Simulation summary

lithium metavanadate (LiVO₃) in C2/c; r2SCAN; volume per atom: 10.1 Å³ per atom
CaMnO(AsO₄) in C2/c; r2SCAN+U; volume per atom: 12.0 Å³ per atom